Computed values

- La2YSc (Cm), neutral La vacancy (site 2 of 2), 36-atom cell: LDA density of states within about 0.4 eV of the Fermi energy 1.407 states/eV per atom
- Sc2Fe3Cu (P63/mmc): HSE06 density of states within about 0.4 eV of the Fermi energy 0.515 states/eV per atom, DOS spin polarization near EF -33.03 %, maximum local spin moment 2.973 μB
- Al₆Nb₂Rh₃W (Cmmm, orthorhombic): MS-PBEl density of states within about 0.4 eV of the Fermi energy 0.435 states/eV per atom, E_mix (ref. NbRhAl₂ and WRhAl₂, both P4/mmm) -3.752 meV per atom
- Co₂NiRu (P6̄m2, hexagonal): PBEsol density of states within about 0.4 eV of the Fermi energy 1.250 states/eV per atom, DOS spin polarization near EF -27.01 %, maximum local spin moment 1.345 μB
- In₂LaNi₉ (P4/mbm, tetragonal): PBEsol+SOC density of states within about 0.4 eV of the Fermi energy 1.280 states/eV per atom, maximum local spin moment 0.191 μB, maximum on-site orbital magnetic moment (absolute value) 0.021 μB
- AlB2-type titanium diboride (P6/mmm, hexagonal): mBEEF density of states within about 0.4 eV of the Fermi energy 0.141 states/eV per atom
- Ca₂MgP₃Pt₇ (I4̄m2, tetragonal), neutral Vac_{Pt} (site 4 of 4), calculated in a cell of 26 atoms: HSE12 density of states within about 0.4 eV of the Fermi energy 0.287 states/eV per atom
- N₂SiSnTi₄ (P6̄m2, hexagonal), neutral Si_{Sn}, calculated in a cell of 32 atoms: optPBE-vdW density of states within about 0.4 eV of the Fermi energy 0.577 states/eV per atom
- Ca2La2Ir (P2/m), Pt substituting for Ir, 1 in 6: r2SCAN density of states within about 0.4 eV of the Fermi energy 0.940 states/eV per atom
- IrNi₂Sb₆ (P3̄1m, trigonal), Pt_{Ni}, 1-in-6 replacement: SOGGA density of states within about 0.4 eV of the Fermi energy 0.316 states/eV per atom
- Co₂Cu₃ (C2/m, monoclinic): HSE06 density of states within about 0.4 eV of the Fermi energy 0.293 states/eV per atom, DOS spin polarization near EF -25.82 %, maximum local spin moment 2.022 μB
- Ca₃RhSr (R3̄m, rhombohedral), Cd_{Ca}, 1-in-21 replacement: r2SCAN density of states within about 0.4 eV of the Fermi energy 0.723 states/eV per atom
- MgCu2O3 (Pmmn), C substituting for O (4-fold site), 1 in 24: r2SCAN density of states within about 0.4 eV of the Fermi energy 0.365 states/eV per atom
- Ba₂Pd₄Sb₃Sn (P4̄m2, tetragonal): HSE06 density of states within about 0.4 eV of the Fermi energy 0.429 states/eV per atom
- Mn₂PtTi (P4/mmm, tetragonal): PBEsol density of states within about 0.4 eV of the Fermi energy 1.187 states/eV per atom, maximum local spin moment 2.358 μB
- A15 niobium-tin, Y_{Nb}, 1-in-24 replacement: HSE06 density of states within about 0.4 eV of the Fermi energy 0.822 states/eV per atom
- Bi₂SY₃ (P3̄m1, trigonal), P_{Bi}, 1-in-8 replacement: r2SCAN density of states within about 0.4 eV of the Fermi energy 0.290 states/eV per atom
- HfIrGa5 (P4/mmm), Ge substituting for Ga (12-fold site), 5% Ge: PBEsol density of states within about 0.4 eV of the Fermi energy 0.362 states/eV per atom
- MoSe₈TiW₂ (Cm, monoclinic), Ta_{W} (site 2 of 2), 1-in-4 replacement: HSE06+D3(BJ) density of states within about 0.4 eV of the Fermi energy 0.285 states/eV per atom
- CoLaSb₂ (P4/nmm, tetragonal): r2SCAN density of states within about 0.4 eV of the Fermi energy 0.556 states/eV per atom, DOS spin polarization near EF -23.78 %, maximum local spin moment 1.323 μB
- Y4SiSbTe2 (P2/m), P substituting for Te (site 2 of 2), 25% P: vdW-DF-cx density of states within about 0.4 eV of the Fermi energy 0.241 states/eV per atom
- In8Te3Se2S3 (Cm), neutral In-on-Te antisite (site 1 of 3), 48-atom cell: r2SCAN density of states within about 0.4 eV of the Fermi energy 0.313 states/eV per atom
- AgAu₅In₆Sn₃ (P1, triclinic), neutral Sn_{Au} (next to 1 Ag, 6 In and 1 Sn), calculated in a cell of 30 atoms: HSE06 density of states within about 0.4 eV of the Fermi energy 0.292 states/eV per atom
- In₂La₆NO (Fm3̄m, cubic), Sn_{In}, 1-in-8 replacement: HSEsol (remark: doubtful) density of states within about 0.4 eV of the Fermi energy 0.397 states/eV per atom
- Y2SiI2 (R-3m): LDA density of states within about 0.4 eV of the Fermi energy 0.258 states/eV per atom
- AgNi₂Pd₆Sn₃ (C2/m, monoclinic): r2SCAN (remark: doubtful: the average over energy may be far from the value at the Fermi level itself, and can even change the other way) density of states within about 0.4 eV of the Fermi energy 0.339 states/eV per atom
- Fe5Al8 (I-43m), Pd substituting for Al (12-fold site), 1 in 16: LDA density of states within about 0.4 eV of the Fermi energy 0.638 states/eV per atom, DOS spin polarization near EF -27.07 %, maximum local spin moment 1.818 μB
- NbV4In (F-43m): rSCAN density of states within about 0.4 eV of the Fermi energy 1.157 states/eV per atom
- B₃Fe₇ (P6₃mc, hexagonal), neutral Cᵢ, calculated in a cell of 40 atoms: r2SCAN density of states within about 0.4 eV of the Fermi energy 0.474 states/eV per atom, DOS spin polarization near EF -37.12 %, net spin magnetisation per cell 62.95 μB, maximum local spin moment 2.678 μB
- Ni₇W₆ (R3̄m, rhombohedral): vdW-DF3-opt1 density of states within about 0.4 eV of the Fermi energy 1.073 states/eV per atom
- Ta3V3FeIr (R3): AM05 density of states within about 0.4 eV of the Fermi energy 0.799 states/eV per atom
- C₂MoTi (R3̄m, rhombohedral), Pb_{Mo}, 1-in-7 replacement: LDA (VWN) density of states within about 0.4 eV of the Fermi energy 0.345 states/eV per atom